Simulation summary

According to DFT (PBEsol), Ni₂AgZnF₈ (Cmmm) (remark: not the ground state) has a D(E) averaged from about 0.4 eV below to about 0.4 eV above E_F of 0.704 states/eV per atom, a degree of spin polarisation around E_F of -37.89 % and a largest on-site spin moment of 1.657 μ_B.
According to HSE12s, Li on the Zn site (Li_Zn) in Y₂ZnAl (Amm2) (sublattice concentration 1/6) has a D(E) averaged from about 0.4 eV below to about 0.4 eV above E_F of 0.789 states/eV per atom.
According to rVV10, Br on the Te site (Br_Te) (site 5 of 10) in Ta₄WTe₁₀ (Cm) (sublattice concentration 1/30) has a D(E) averaged from about 0.4 eV below to about 0.4 eV above E_F of 0.621 states/eV per atom.
According to DFT (PBEsol), Cr substituting for Co in Heusler FeCo2Ge (Fm-3m) (1 in 16) has a D(E) averaged from about 0.4 eV below to about 0.4 eV above E_F of 1.035 states/eV per atom, a degree of spin polarisation around E_F of -53.28 %, a total magnetization of the cell of 42.08 μ_B and a largest on-site spin moment of 2.848 μ_B.
At the WC level, Fe₆BGe₂ (P6̄2m) shows a D(E) averaged from about 0.4 eV below to about 0.4 eV above E_F of 0.678 states/eV per atom, a degree of spin polarisation around E_F of -44.32 %, a largest on-site spin moment of 2.218 μ_B, a magnetocrystalline anisotropy energy E_MCA (positive favors an easy axis) of 0.008 meV per atom, an E_MCA/V (easy axis positive) of 0.112 MJ/m³ and an orbital moment m_orb of the most strongly magnetic element of 0.063 μ_B.
At the OFR2 level, CsCl-type RhIn shows a D(E) averaged from about 0.4 eV below to about 0.4 eV above E_F of 0.508 states/eV per atom.
At the SOGGA level, FeGa (R3̄m) shows a D(E) averaged from about 0.4 eV below to about 0.4 eV above E_F of 0.726 states/eV per atom, a degree of spin polarisation around E_F of -36.98 % and a largest on-site spin moment of 2.299 μ_B.
According to HSE06 hybrid DFT, Ge₂BiGaTe₅ (R3m) has a D(E) averaged from about 0.4 eV below to about 0.4 eV above E_F of 0.248 states/eV per atom.
At the DFT (PBEsol) level, P on the As site (P_As) in Sc₄SiAsS₂ (P2/m) (sublattice concentration 1/4) shows a D(E) averaged from about 0.4 eV below to about 0.4 eV above E_F of 0.289 states/eV per atom.
At the r2SCAN+SOC level, SrPtAl₆ (P4/mmm) shows a D(E) averaged from about 0.4 eV below to about 0.4 eV above E_F of 0.276 states/eV per atom.
At the TM level, InSb₂AlAs₄ (I4̄) shows a D(E) averaged from about 0.4 eV below to about 0.4 eV above E_F of 0.451 states/eV per atom.
According to HSE03, Y on the La site (Y_La) (next to 6 Te) in La₄Te₃S (R3̄m) (sublattice concentration 1/16) has a D(E) averaged from about 0.4 eV below to about 0.4 eV above E_F of 0.497 states/eV per atom.
According to rev-vdW-DF2, HfTiS2Se2 (Pm) has a D(E) averaged from about 0.4 eV below to about 0.4 eV above E_F of 0.224 states/eV per atom.
According to HSE03, a neutral Sn self-interstitial (Snᵢ) in Ba₂LaPd₄Sn₃ (P4̄m2) (30-atom supercell) has a D(E) averaged from about 0.4 eV below to about 0.4 eV above E_F of 0.483 states/eV per atom.
At the DFT (PBEsol) level, Te substituting for In in rock-salt InP (Fm-3m) (1 in 27) (remark: doubtful) shows a D(E) averaged from about 0.4 eV below to about 0.4 eV above E_F of 0.394 states/eV per atom.
At the HSEsol level, NbPd2 (Immm) shows a D(E) averaged from about 0.4 eV below to about 0.4 eV above E_F of 0.490 states/eV per atom.
At the optB88-vdW level, Ga on the Pt site (Ga_Pt) in Pt₃In₂ (P6₃/mmc) (sublattice concentration 1/24) shows a D(E) averaged from about 0.4 eV below to about 0.4 eV above E_F of 0.269 states/eV per atom.
According to DFT (PBEsol), La substituting for W in WAl5 (P6322) (1 in 8) has a D(E) averaged from about 0.4 eV below to about 0.4 eV above E_F of 0.310 states/eV per atom.
At the DFT (PBEsol) level, Sr₂Au₃Zn₄Sn (P4̄m2) shows a D(E) averaged from about 0.4 eV below to about 0.4 eV above E_F of 0.431 states/eV per atom.
According to OFR2, a neutral Pt monovacancy (V_Pt) in W₃Ru₃Pt₂ (Pmmm) (32-atom supercell) has a D(E) averaged from about 0.4 eV below to about 0.4 eV above E_F of 0.700 states/eV per atom.
At the DFT (PBEsol) level, Ta₄W₃ (I4/mmm) shows a D(E) averaged from about 0.4 eV below to about 0.4 eV above E_F of 0.816 states/eV per atom.
At the r2SCAN+SOC level, Br on the S site (Br_S) in La₃S₄ (I4̄3d) (sublattice concentration 1/16) (remark: doubtful: the average over energy may be far from the value at the Fermi level itself, and can even change the other way) shows a D(E) averaged from about 0.4 eV below to about 0.4 eV above E_F of 0.660 states/eV per atom.
At the DFT-LDA level, Ti₄C₂SnPb (P2/m) shows a D(E) averaged from about 0.4 eV below to about 0.4 eV above E_F of 0.603 states/eV per atom and a mixing energy relative to Ti₂CSn and Ti₂CPb in the R3̄m structure of 3.704 meV per atom.
At the r2SCAN meta-GGA level, a neutral Hf monovacancy (V_Hf) (site 1 of 3) in Hf₅ZrC₂N₄ (P3̄m1) (36-atom supercell) shows a D(E) averaged from about 0.4 eV below to about 0.4 eV above E_F of 0.181 states/eV per atom.